First-principles data

Task: estimate the HSE06 (partly with r²SCAN force constants) + T-matrix and Boltzmann transport result for a zinc dopant on a beryllium site (Zn_Be) in wurtzite BeO (charge -2, no free-carrier scattering, averaged over directions) (remark: the same calculation in r2SCAN missed its lab check on dopants that give free carriers; the defect's scattering is probably a little low).
Answer: defect concentration for a 10% reduction in lattice thermal conductivity at 300 K 3.1e+18 cm⁻³ and defect concentration for a 50% reduction in lattice thermal conductivity at 300 K 3.4e+19 cm⁻³

Task: estimate the PBEsol (partly with r²SCAN force constants) + T-matrix and Boltzmann transport result for Sn on B's site in zinc-blende BP [F-43m] (charge +1, no free-carrier scattering) (remark: the same calculation in r2SCAN missed its lab check on dopants that give free carriers; from a small supercell, whose images affect the defect strongly).
Answer: defect concentration for a 10% reduction in lattice thermal conductivity at 300 K 1.1e+18 cm⁻³ and defect concentration for a 50% reduction in lattice thermal conductivity at 300 K 2.7e+19 cm⁻³